Relaxed structures from a DFT study of Te on Ge's site at the 30° Shockley partial in Ge (Fd-3m)

They can include metastable forms and reference structures, such as a clean host or a free molecule. Learned potentials proposed many of the starting structures, and made any amorphous part.

The defect in the dipole's cell (Ge575Te, charge -2), relaxed in r2SCAN:
576
Lattice="21.4749 -19.7064 0.976 20.3655 19.7064 -0.8394 0 0 16.0607" pbc="T T T"
Ge 12.502 6.942 -0.276
Ge 12.513 9.426 -0.328
Ge 28.77 10.242 -0.294
Ge 17.222 6.142 -0.152
Ge 26.487 6.959 -0.187
Ge 26.468 9.407 -0.2
Ge 14.854 10.237 -0.206
Ge 14.883 12.707 -0.189
Ge 17.278 3.684 -0.076
Ge 24.234 3.682 -0.062
Ge 24.182 6.135 -0.128
Ge 19.543 6.957 -0.123
Ge 19.526 9.415 -0.143
Ge 21.845 10.233 -0.142
Ge 21.857 12.691 -0.118
Ge 17.224 13.518 -0.124
Ge 24.171 13.512 -0.148
Ge 24.214 15.969 -0.081
Ge 21.933 2.856 -0.033
Ge 17.293 15.979 -0.045
Ge 19.632 16.808 -0.025
Ge 19.737 -0.42 0.101
Ge 26.563 -0.44 0.149
Ge 15.197 0.404 0.088
Ge 22.035 0.4 0.086
Ge 28.81 0.379 0.107
Ge 19.882 -2.876 0.201
Ge 12.935 -0.433 0.168
Ge 12.97 -2.904 0.293
Ge 26.853 -2.88 0.289
Ge 29.323 -6.95 0.435
Ge 10.746 -6.306 0.452
Ge 10.742 -3.899 0.456
Ge 31.642 -3.601 0.484
Ge 8.412 -7.032 0.574
Ge 31.658 -6.09 0.552
Ge 6.148 -2.896 0.695
Ge 34.021 -2.852 0.877
Ge 6.212 -0.412 0.864
Ge 3.959 0.428 0.957
Ge 41.308 -0.428 1.088
Ge 39.023 0.415 1.143
Ge 4.235 2.886 1.178
Ge 34.226 -0.398 1.307
Ge 6.601 3.686 1.262
Ge 6.649 6.153 1.361
Ge 34.549 3.765 1.471
Ge 34.576 6.203 1.519
Ge 8.996 6.941 1.582
Ge 29.947 6.988 1.648
Ge 32.251 2.969 1.696
Ge 29.941 9.432 1.677
Ge 11.345 10.27 1.654
Ge 9.604 -0.654 1.792
Ge 11.438 2.808 1.759
Ge 13.71 6.135 1.758
Ge 27.648 6.154 1.815
Ge 16.039 6.957 1.84
Ge 16.031 9.42 1.813
Ge 25.311 10.227 1.817
Ge 25.315 12.675 1.839
Ge 13.754 3.669 1.851
Ge 27.687 3.706 1.883
Ge 20.708 6.135 1.895
Ge 23.02 6.955 1.88
Ge 23 9.408 1.862
Ge 18.359 10.235 1.862
Ge 18.381 12.696 1.884
Ge 20.707 13.516 1.9
Ge 18.453 2.86 1.957
Ge 25.393 2.864 1.955
Ge 20.763 3.679 1.963
Ge 20.767 15.974 1.972
Ge 23.087 16.806 1.951
Ge 21.091 -15.987 2.147
Ge 16.281 -0.422 2.149
Ge 23.167 -0.423 2.127
Ge 30.017 -0.4 2.097
Ge 11.751 0.383 2.149
Ge 18.579 0.406 2.111
Ge 25.435 0.41 2.119
Ge 18.772 -16.819 2.165
Ge 21.139 -13.529 2.231
Ge 21.053 -3.697 2.22
Ge 16.417 -2.879 2.233
Ge 23.359 -2.876 2.232
Ge 16.519 -12.692 2.288
Ge 23.465 -12.71 2.252
Ge 16.52 -10.244 2.32
Ge 23.478 -10.25 2.288
Ge 18.83 -9.425 2.283
Ge 25.806 -9.435 2.343
Ge 18.805 -6.971 2.279
Ge 25.792 -6.972 2.328
Ge 14.169 -6.171 2.345
Ge 21.115 -6.153 2.272
Ge 14.126 -3.717 2.297
Ge 28.066 -3.683 2.335
Ge 32.197 0.617 2.346
Ge 11.891 -9.469 2.441
Ge 28.12 -6.147 2.415
Ge 9.585 -3.011 2.43
Ge 30.385 -2.822 2.43
Ge 30.491 -10.279 2.514
Ge 11.879 -7.029 2.471
Ge 32.84 -6.952 2.587
Ge 7.256 -6.219 2.599
Ge 7.282 -3.781 2.647
Ge 35.191 -6.164 2.783
Ge 7.58 0.376 2.791
Ge 35.241 -3.697 2.863
Ge 37.611 -2.898 2.943
Ge 2.854 -0.428 2.956
Ge 0.576 0.417 3.006
Ge 37.895 -0.438 3.134
Ge 35.633 0.402 3.207
Ge 7.803 2.827 3.251
Ge 35.7 2.882 3.413
Ge 33.421 7.011 3.547
Ge 10.174 6.079 3.626
Ge 10.171 3.583 3.695
Ge 31.085 3.877 3.662
Ge 31.085 6.284 3.67
Ge 12.509 6.939 3.739
Ge 12.515 9.423 3.689
Ge 28.782 10.238 3.713
Ge 26.491 6.974 3.828
Ge 26.471 9.422 3.816
Ge 14.853 10.238 3.808
Ge 14.88 12.708 3.825
Ge 14.948 2.855 3.904
Ge 28.855 2.887 3.88
Ge 17.269 3.677 3.945
Ge 17.215 6.138 3.867
Ge 24.187 6.142 3.889
Ge 19.537 6.955 3.895
Ge 19.525 9.414 3.873
Ge 21.845 10.234 3.874
Ge 21.864 12.692 3.895
Ge 17.22 13.516 3.894
Ge 24.182 13.513 3.865
Ge 24.235 15.971 3.928
Ge 21.935 2.862 3.985
Ge 24.236 3.688 3.956
Ge 17.283 15.976 3.97
Ge 19.62 16.806 3.992
Ge 22.228 -16.819 4.143
Ge 19.754 -0.417 4.126
Ge 26.62 -0.414 4.127
Ge 15.07 0.402 4.139
Ge 22.037 0.408 4.122
Ge 28.89 0.42 4.084
Ge 17.636 -15.981 4.194
Ge 24.563 -15.988 4.172
Ge 19.986 -12.703 4.248
Ge 17.586 -3.699 4.241
Ge 19.885 -2.872 4.219
Ge 12.764 -0.459 4.247
Ge 17.671 -13.525 4.272
Ge 24.622 -13.527 4.261
Ge 26.96 -12.715 4.335
Ge 19.992 -10.245 4.285
Ge 15.363 -9.426 4.339
Ge 22.311 -9.427 4.293
Ge 15.341 -6.977 4.34
Ge 22.289 -6.97 4.287
Ge 17.644 -6.153 4.289
Ge 24.61 -6.154 4.32
Ge 24.548 -3.696 4.259
Ge 12.972 -2.906 4.316
Ge 26.862 -2.863 4.307
Ge 13.064 -10.266 4.418
Ge 26.986 -10.245 4.363
Ge 29.333 -6.946 4.447
Ge 29.324 -9.429 4.495
Ge 10.698 -6.175 4.477
Ge 10.684 -3.712 4.489
Ge 31.681 -3.596 4.489
Ge 8.406 -7.023 4.587
Ge 31.671 -6.089 4.556
Ge 6.192 -2.927 4.7
Ge 6.413 -0.462 4.812
Ge 34.08 -2.86 4.874
Ge 4.116 0.408 4.922
Ge 32.309 0.627 4.927
Ge 41.265 -0.429 5.13
Ge 34.467 -0.423 5.195
Ge 38.99 0.416 5.181
Ge 4.261 2.877 5.181
Ge 6.617 3.679 5.259
Ge 34.588 3.78 5.442
Ge 6.659 6.15 5.366
Ge 34.593 6.216 5.523
Ge 32.294 2.992 5.559
Ge 9.003 6.943 5.593
Ge 29.934 7.039 5.704
Ge 29.934 9.468 5.717
Ge 11.346 10.276 5.669
Ge 11.403 2.792 5.793
Ge 13.697 6.127 5.782
Ge 27.65 6.163 5.828
Ge 16.027 9.417 5.828
Ge 25.31 10.225 5.838
Ge 13.733 3.654 5.874
Ge 27.693 3.711 5.881
Ge 20.709 6.138 5.911
Ge 16.03 6.951 5.857
Ge 23.021 6.956 5.896
Ge 22.999 9.409 5.879
Ge 18.358 10.232 5.877
Ge 18.385 12.692 5.896
Ge 25.309 12.673 5.863
Ge 20.712 13.515 5.911
Ge 30.27 -0.359 5.989
Ge 18.458 2.863 5.972
Ge 25.404 2.869 5.968
Ge 20.767 3.683 5.981
Ge 20.774 15.974 5.978
Ge 23.098 16.808 5.956
Ge 16.309 -0.422 6.124
Ge 23.213 -0.417 6.141
Ge 18.593 0.409 6.109
Ge 25.504 0.414 6.128
Ge 18.766 -16.817 6.179
Ge 21.087 -15.983 6.165
Ge 21.139 -13.524 6.246
Ge 21.06 -3.69 6.237
Ge 16.421 -2.877 6.242
Ge 23.369 -2.871 6.25
Ge 16.532 -12.681 6.295
Ge 23.463 -12.7 6.269
Ge 16.527 -10.233 6.334
Ge 23.483 -10.239 6.303
Ge 18.838 -9.417 6.3
Ge 18.81 -6.963 6.298
Ge 25.807 -6.957 6.341
Ge 21.122 -6.146 6.29
Ge 14.132 -3.716 6.32
Ge 28.101 -3.656 6.343
Ge 11.578 0.36 6.274
Ge 11.892 -9.461 6.429
Ge 25.813 -9.423 6.359
Ge 11.885 -7.026 6.436
Ge 14.176 -6.168 6.354
Ge 28.139 -6.127 6.426
Ge 30.435 -2.797 6.423
Ge 30.494 -10.277 6.529
Ge 32.839 -6.944 6.604
Ge 7.249 -6.227 6.624
Ge 9.551 -3 6.582
Ge 7.258 -3.79 6.698
Ge 35.192 -6.166 6.802
Ge 35.248 -3.7 6.885
Ge 2.922 -0.425 6.912
Ge 7.392 0.412 6.919
Ge 37.609 -2.893 6.963
Ge 0.644 0.418 6.97
Ge 37.832 -0.426 7.167
Ge 35.558 0.45 7.231
Ge 9.53 -0.648 7.26
Ge 7.765 2.848 7.286
Ge 35.682 2.915 7.422
Ge 31.133 3.763 7.612
Ge 10.165 6.086 7.646
Ge 33.43 7.022 7.552
Ge 10.149 3.592 7.721
Ge 31.124 6.207 7.655
Ge 12.512 9.433 7.708
Ge 28.767 10.252 7.74
Ge 12.501 6.947 7.759
Ge 26.49 6.961 7.847
Ge 26.469 9.41 7.833
Ge 14.854 10.237 7.824
Ge 14.887 12.705 7.838
Ge 14.961 2.855 7.916
Ge 28.868 2.904 7.878
Ge 17.22 6.146 7.882
Ge 24.185 6.138 7.905
Ge 19.54 6.961 7.911
Ge 19.524 9.419 7.89
Ge 21.844 10.236 7.891
Ge 21.855 12.693 7.915
Ge 17.227 13.516 7.905
Ge 24.17 13.514 7.885
Ge 29.077 0.46 8.015
Ge 21.941 2.859 8
Ge 17.274 3.688 7.958
Ge 24.243 3.685 7.971
Ge 17.3 15.976 7.978
Ge 24.211 15.97 7.951
Ge 19.639 16.808 8.002
Ge 22.246 -16.817 8.146
Ge 19.748 -0.415 8.143
Ge 26.767 -0.399 8.102
Ge 15.187 0.406 8.125
Ge 22.052 0.404 8.134
Ge 17.632 -15.977 8.208
Ge 24.579 -15.989 8.174
Ge 19.887 -2.87 8.235
Ge 12.927 -0.432 8.203
Ge 17.671 -13.519 8.286
Ge 24.63 -13.527 8.268
Ge 19.988 -12.699 8.264
Ge 26.969 -12.719 8.345
Ge 19.998 -10.24 8.3
Ge 22.318 -9.42 8.309
Ge 22.302 -6.961 8.301
Ge 17.64 -6.146 8.305
Ge 24.625 -6.142 8.334
Ge 17.584 -3.691 8.258
Ge 24.572 -3.681 8.271
Ge 12.968 -2.902 8.325
Ge 26.895 -2.853 8.317
Ge 13.052 -10.24 8.431
Ge 26.99 -10.246 8.376
Ge 15.362 -9.425 8.354
Ge 15.335 -6.976 8.357
Ge 29.326 -9.424 8.509
Ge 29.333 -6.939 8.465
Ge 10.746 -6.304 8.485
Ge 10.74 -3.898 8.489
Ge 31.675 -3.584 8.508
Ge 8.409 -7.025 8.608
Ge 31.67 -6.079 8.574
Ge 6.147 -2.898 8.727
Ge 34.065 -2.863 8.887
Ge 6.205 -0.413 8.899
Ge 3.951 0.427 8.992
Ge 41.347 -0.43 9.104
Ge 39.078 0.419 9.135
Ge 34.399 -0.413 9.203
Ge 4.234 2.886 9.209
Ge 6.599 3.688 9.294
Ge 6.649 6.156 9.392
Ge 34.586 3.788 9.468
Ge 34.598 6.223 9.534
Ge 32.267 3.076 9.629
Ge 8.996 6.947 9.614
Ge 29.951 7.015 9.681
Ge 29.941 9.451 9.717
Ge 11.343 10.288 9.689
Ge 9.598 -0.654 9.827
Ge 11.435 2.809 9.792
Ge 13.708 6.138 9.791
Ge 27.665 6.149 9.842
Ge 16.029 9.425 9.847
Ge 32.347 0.684 9.933
Ge 13.75 3.672 9.884
Ge 27.717 3.695 9.909
Ge 20.708 6.137 9.926
Ge 16.036 6.961 9.873
Ge 23.021 6.955 9.912
Ge 23 9.409 9.894
Ge 18.358 10.239 9.895
Ge 25.311 10.226 9.851
Ge 18.378 12.7 9.918
Ge 25.315 12.675 9.872
Ge 20.704 13.519 9.933
Ge 18.456 2.862 9.987
Ge 25.422 2.864 9.976
Ge 20.767 3.681 9.993
Ge 20.763 15.977 10.006
Ge 23.084 16.808 9.984
Ge 23.277 -0.413 10.13
Ge 30.13 -0.358 10.115
Ge 18.579 0.408 10.141
Ge 25.589 0.412 10.114
Ge 18.787 -16.816 10.179
Ge 21.103 -15.982 10.171
Ge 21.072 -3.686 10.248
Ge 16.281 -0.42 10.18
Ge 11.744 0.383 10.184
Ge 21.146 -13.523 10.258
Ge 16.538 -12.676 10.311
Ge 23.471 -12.703 10.281
Ge 16.531 -10.229 10.348
Ge 23.487 -10.241 10.318
Ge 18.841 -9.414 10.312
Ge 18.817 -6.96 10.308
Ge 21.13 -6.142 10.301
Ge 14.126 -3.714 10.329
Ge 16.417 -2.876 10.264
Ge 23.386 -2.868 10.261
Ge 25.815 -9.423 10.373
Ge 25.808 -6.956 10.359
Ge 14.172 -6.167 10.376
Ge 28.138 -6.126 10.447
Ge 28.101 -3.656 10.369
Ge 30.493 -10.272 10.546
Ge 11.895 -9.462 10.473
Ge 11.882 -7.024 10.504
Ge 9.583 -3.012 10.464
Ge 30.428 -2.794 10.454
Ge 32.838 -6.926 10.627
Ge 7.256 -6.221 10.637
Ge 7.28 -3.783 10.682
Ge 35.198 -6.164 10.811
Ge 7.573 0.376 10.824
Ge 35.26 -3.7 10.889
Ge 37.63 -2.896 10.969
Ge 2.843 -0.427 10.997
Ge 0.56 0.417 11.049
Ge 37.976 -0.441 11.127
Ge 35.734 0.419 11.145
Ge 7.8 2.827 11.281
Ge 35.719 2.89 11.417
Ge 31.073 3.866 11.641
Ge 33.434 7.006 11.569
Ge 10.168 3.584 11.727
Ge 10.173 6.08 11.655
Ge 31.098 6.281 11.692
Ge 12.513 9.429 11.72
Ge 12.506 6.943 11.77
Ge 26.475 9.414 11.846
Ge 14.851 10.244 11.842
Ge 28.785 10.231 11.757
Ge 14.948 2.855 11.934
Ge 28.861 2.855 11.921
Ge 17.215 6.139 11.897
Ge 24.194 6.135 11.916
Ge 19.537 6.956 11.925
Ge 26.5 6.963 11.857
Ge 19.524 9.416 11.904
Ge 21.844 10.235 11.905
Ge 14.876 12.716 11.862
Ge 21.862 12.693 11.928
Ge 17.216 13.52 11.93
Ge 24.18 13.514 11.897
Ge 21.947 2.86 12.007
Ge 17.269 3.678 11.974
Ge 24.25 3.68 11.979
Ge 17.279 15.982 12.01
Ge 24.232 15.973 11.961
Ge 19.615 16.809 12.029
Ge 19.787 -0.416 12.133
Ge 22.083 0.405 12.117
Ge 22.225 -16.818 12.174
Ge 17.654 -15.978 12.211
Ge 24.562 -15.988 12.203
Ge 19.893 -2.871 12.244
Ge 26.738 -0.392 12.169
Ge 15.069 0.401 12.168
Ge 29.053 0.402 12.23
Ge 17.678 -13.521 12.297
Ge 24.623 -13.526 12.292
Ge 19.993 -12.699 12.277
Ge 19.997 -10.241 12.315
Ge 22.316 -9.422 12.323
Ge 22.298 -6.963 12.317
Ge 17.649 -6.151 12.317
Ge 17.591 -3.697 12.268
Ge 24.572 -3.685 12.289
Ge 12.971 -2.906 12.348
Ge 26.889 -2.848 12.344
Ge 12.764 -0.46 12.277
Ge 26.961 -12.711 12.365
Ge 13.068 -10.269 12.446
Ge 26.988 -10.24 12.394
Ge 15.367 -9.425 12.368
Ge 15.344 -6.975 12.369
Ge 24.621 -6.146 12.352
Ge 29.326 -9.418 12.526
Ge 29.336 -6.93 12.486
Ge 10.699 -6.177 12.51
Ge 10.684 -3.715 12.521
Ge 8.407 -7.028 12.625
Ge 31.67 -6.047 12.6
Ge 31.65 -3.535 12.567
Te 32.41 0.566 12.64
Ge 6.189 -2.927 12.733
Ge 6.406 -0.461 12.846
Ge 34.088 -2.879 12.902
Ge 4.107 0.408 12.959
Ge 34.728 -0.48 13.179
Ge 41.235 -0.425 13.18
Ge 38.947 0.416 13.238
Ge 4.257 2.878 13.213
Ge 6.614 3.679 13.29
Ge 6.658 6.15 13.396
Ge 34.637 3.772 13.468
Ge 32.311 3.091 13.571
Ge 34.596 6.214 13.554
Ge 9.002 6.943 13.623
Ge 29.948 6.992 13.747
Ge 11.343 10.279 13.699
Ge 11.406 2.791 13.821
Ge 13.698 6.125 13.809
Ge 29.943 9.435 13.755
Ge 13.734 3.654 13.903
Ge 27.695 3.693 13.922
Ge 20.712 6.135 13.937
Ge 27.652 6.145 13.861
Ge 16.03 6.952 13.887
Ge 23.023 6.952 13.922
Ge 16.027 9.418 13.859
Ge 23 9.406 13.906
Ge 18.358 10.233 13.908
Ge 25.31 10.222 13.865
Ge 18.383 12.694 13.929
Ge 25.31 12.67 13.892
Ge 20.709 13.517 13.943
Ge 18.461 2.861 13.997
Ge 25.401 2.86 14
Ge 20.77 3.679 14.003
Ge 20.771 15.976 14.012
Ge 23.095 16.809 13.989
Ge 16.319 -0.424 14.142
Ge 18.608 0.407 14.12
Ge 25.504 0.404 14.139
Ge 18.756 -16.819 14.212
Ge 21.08 -15.987 14.197
Ge 23.215 -0.421 14.153
Ge 21.134 -13.528 14.279
Ge 16.539 -12.687 14.324
Ge 23.459 -12.705 14.299
Ge 23.478 -10.246 14.334
Ge 18.837 -9.421 14.33
Ge 18.808 -6.967 14.327
Ge 21.121 -6.15 14.319
Ge 14.133 -3.72 14.349
Ge 21.06 -3.693 14.264
Ge 16.422 -2.88 14.269
Ge 23.37 -2.876 14.275
Ge 11.582 0.36 14.304
Ge 16.526 -10.238 14.364
Ge 25.807 -9.429 14.389
Ge 25.801 -6.966 14.376
Ge 14.176 -6.174 14.383
Ge 28.104 -3.657 14.383
Ge 30.311 -0.245 14.392
Ge 11.893 -9.473 14.459
Ge 11.885 -7.035 14.466
Ge 28.126 -6.127 14.464
Ge 30.397 -2.722 14.514
Ge 30.493 -10.277 14.558
Ge 32.831 -6.939 14.638
Ge 9.551 -3 14.611
Ge 7.248 -6.227 14.656
Ge 7.258 -3.791 14.729
Ge 35.181 -6.161 14.842
Ge 35.234 -3.692 14.94
Ge 2.907 -0.424 14.949
Ge 7.397 0.413 14.947
Ge 37.593 -2.891 15.005
Ge 0.621 0.417 15.016
Ge 37.755 -0.419 15.241
Ge 9.534 -0.648 15.287
Ge 7.766 2.848 15.314
Ge 35.452 0.465 15.373
Ge 35.668 2.924 15.487
Ge 33.414 6.985 15.589
Ge 10.152 3.591 15.748
Ge 31.105 3.611 15.709
Ge 10.166 6.084 15.674
Ge 31.124 6.104 15.697
Ge 28.798 2.828 15.942
Ge 14.965 2.853 15.943
Ge 22.236 -16.819 16.182
Ge 17.627 -15.983 16.248
Ge 24.572 -15.991 16.207
Ge 17.662 -13.526 16.324
Ge 24.626 -13.53 16.299
Ge 19.98 -12.707 16.297
Ge 19.989 -10.25 16.332
Ge 22.308 -9.433 16.34
Ge 22.286 -6.976 16.333
Ge 17.633 -6.155 16.335
Ge 17.58 -3.698 16.286
Ge 24.542 -3.707 16.305
Ge 26.965 -12.723 16.375
Ge 26.985 -10.252 16.406
Ge 15.353 -9.442 16.385
Ge 15.328 -6.989 16.387
Ge 24.605 -6.162 16.366
Ge 13.041 -10.267 16.462
Ge 29.321 -9.432 16.539
